triclinic C34H28N6O2 [P-1, triclinic] | r2SCAN+rVV10 shifted to the HSE06 gap | refractive index (589 nm, 14° from c): 1.58 | refractive index at 589 nm in a direction 24° from the a axis: 2.03 | RI (λ = 589 nm, close to the ac-plane normal): 2.09
tetragonal Au14ZnSn [P4/mmm, tetragonal] | r2SCAN | mean Bader basin volume V_Bader of Au: 18.2 Å^3 | mean Bader basin volume V_Bader of Zn: 11.9 Å^3 | mean Bader basin volume V_Bader of Sn: 16.1 Å^3
cubic CaLaPt4 [F-43m, cubic] | r2SCAN | reflectivity (450 nm): 48 % | reflectivity (550 nm): 59 % | reflectivity (633 nm): 57 % | reflectivity (650 nm): 56 %
hexagonal BaPtO3 [P63cm, hexagonal] | r2SCAN | mn* parallel to the (001) plane: 4.8 m₀ | electron effective mass along the c axis: 1.1 m₀